First-principles data

We ran HSE06+D3(BJ) on SbNTe (space group P21/c) (+3% biaxial strain in the (001) plane) and found that its calculated E_gap is 1.16 eV.

We ran DFT-LDA on Ta5Cu (space group C2/m, monoclinic) and found that its calculated E_gap is 0.00 eV.